Simulation summary

compound & space group & case & functional & remark & result \\
\hline
Sm-Cu-Al compound Sm6Cu16Al7 & Cm, no. 8 & H_{i} & DFT (r2SCAN) & 4f moments left out & binding energy of one added H atom 1.24 eV; volume that one added H atom takes up -2.4 Å³; change of the cell's net moment with one H atom added 0.00 μB \\
CeThO4 (cerium thorium oxide) & P4/mmm, no. 123 & - & r²SCAN+rVV10 & - & density 8.67 g/cm³; energy above competing phases 9 meV/atom; cohesive energy 7.68 eV/atom \\
Co2TiSi (cobalt titanium silicide) & Fm-3m, no. 225 & (210) surface plane & learned potential, on a structure that it relaxed and DFT didn't & - & adsorption energy of H by a learned potential, on a structure that it relaxed and DFT didn't -0.91 eV; adsorption energy of N by a learned potential, on a structure that it relaxed and DFT didn't -1.61 eV; adsorption energy of H less that of N by a learned potential, on a structure that it relaxed and DFT didn't 0.69 eV \\
Th3Ga4 & P-4m2 & - & DFT (PBE) & - & formation energy -0.56 eV/atom \\
KNi2As2 & C2/m & (001) surface, another cut, no spin & DFT (r2SCAN) & - & surface energy 0.56 J/m2 \\
TlHf2ZrS6 (thallium hafnium zirconium sulfide) & P-62m, no. 189 & (0001) surface plane & DFT (r2SCAN) & - & surface energy 0.02 J/m2 \\
lithium cyanide (LiCN) & Pnma, no. 62 & - & hybrid DFT (HSE06) & - & computed least direct gap 6.82 eV \\
F2 S2 Zn3 & I-4m2, no. 119 & - & DFT (PBE) & - & magnetic moment 0.00 μB/atom \\
HS–Si(O)–O–Si–CN dimers at +0.5% strain & - & - & DFT (PBE) & - & strain and crowding energy 0.87 eV per dimer \\
Ba2 Se4 Si1 & P2_1/m, no. 11 & - & r²SCAN+rVV10 & - & volume 30.0 Å³/atom \\
Th3Cu4Ge4 (thorium copper germanide) & Immm, no. 71 & (011) surface plane & DFT (r2SCAN) & on (011), nearest to Th & energy of CH4's fragments side by side in r2SCAN 0.02 eV \\
ZrO2: monoclinic ZrO2 with 2 Cl and 1 F added, and 2 O removed, in charge state +1, structure 0927fd & - & - & our DFT code (PBEsol) & - & energy from the start -0.25 eV \\
CsInTi2O6 & P-1 & (001) surface & r²SCAN+rVV10 & - & surface energy 0.45 J/m2 \\
BiNpO (bismuth neptunium oxide) & P4/nmm, no. 129 & - & DFT (r2SCAN) & - & largest atomic moment 3.32 μB; magnetisation 0.00 T; size of the spin polarisation at Fermi level 0.0 %; lead of parallel spins over the best other order -7 meV per magnetic atom \\
Au1 I4 Li1 O12 & C2, no. 5 & - & DFT (r2SCAN) & - & volume 15.9 Å³/atom \\
GaRuCl5 & C2/c & - & DFT (r2SCAN) & - & formation energy -0.95 eV/atom \\
10^18 cm⁻³ Cd-doped GaSe from growth at 900 °C and anion share 0.6 & - & - & VASP (PBEsol with hybrid band edges) & - & log10 of the holes per cm³ 15.74; acceptor level 0.177 eV; log10 of the solubility per cm³ 18.65; supersaturation -0.271 eV \\
ScTiSb & Cmcm & - & r²SCAN+rVV10 & - & formation energy -0.79 eV/atom \\
HfZrO4 & P-1 & - & DFT (r2SCAN) & - & computed least direct gap 4.37 eV \\
LaTe3 & Cmcm & - & vdW-DF3-opt2 & - & exfoliation energy 23.1 meV/Å² \\
BAs, doped with 10^19.34 cm⁻³ Be, grown at 875 °C with anion share 0 & - & - & HSE (25% exact exchange, 33% in cubic BN) & - & acceptor level 0.0488 eV \\
Sr-Cu compound SrCu & R-3m, no. 166 & - & DFT (r2SCAN) & - & magnetic moment 0.00 μB/atom \\
Mn1 O6 Sb1 Sr2 & I4/m, no. 87 & - & r²SCAN+U & - & formation energy -2.53 eV/atom \\
PbVO3Cl & Pca21 & (010) surface & HSE06, with the vacuum from r²SCAN+rVV10 & - & ionisation energy by HSE06 8.00 eV; electron affinity by HSE06 at the most stable face 5.27 eV \\
tungsten aluminum boride MAB phase(150) surface & - & - & DFT (r2SCAN) & - & surface energy 2.20 J/m2 \\
Ca6GaBiO2 (calcium gallium bismuth oxide) & Fm-3m, no. 225 & (110) surface plane & DFT (r2SCAN) & - & work function 2.14 eV \\
MgMnSi (magnesium manganese silicide) & P4/nmm, no. 129 & - & DFT (r2SCAN) & - & largest atomic moment 3.30 μB; magnetisation 0.00 T; size of the spin polarisation at Fermi level 0.0 %; lead of parallel spins over the best other order -76 meV per magnetic atom \\
CsCd & R-3m & - & optB86b-vdW & - & formation energy -0.06 eV/atom \\
CaLa3AlSi5 (calcium lanthanum aluminum silicide) & Amm2, no. 38 & - & DFT (r2SCAN) & - & magnetic moment 0.05 μB/atom \\
Na5Ba2LaO6 (sodium barium lanthanum oxide) & Cm, no. 8 & - & DFT (r2SCAN) & - & volume 17.3 Å³/atom \\
MgCd2I6 (magnesium cadmium iodide) & P-31m, no. 162 & - & r²SCAN+rVV10 & - & computed band gap 2.91 eV \\
Br2 F6 Na3 Ta1 & P-3, no. 147 & - & r²SCAN+rVV10 & - & density 3.92 g/cm³; energy above competing phases 52 meV/atom; cohesive energy 4.54 eV/atom \\